Computed values

formula	symmetry	theory	result
CaAu2Zn6	#123	r2SCAN	ε_2 at 0.5 eV excluding the intraband (Drude) term 85; ε_2 at 0.75 eV excluding the intraband (Drude) term 73; ε_2 at 1 eV excluding the intraband (Drude) term 42; ε_2 at 1.25 eV excluding the intraband (Drude) term 26; ε_2 at 1.5 eV excluding the intraband (Drude) term 21; ε_2 at 2 eV excluding the intraband (Drude) term 15
Cu6Au5Ga	#65	r2SCAN	ε_2 at 3 eV excluding the intraband (Drude) term 7.8; ε_2 at 5 eV excluding the intraband (Drude) term 5.2